formula & symmetry & method & formation enthalpy [eV per atom] \\
\hline
monoclinic LiAgAl$_2$S$_4$ (lithium silver aluminum sulfide) & No. 7 & r2SCAN & -1.20 \\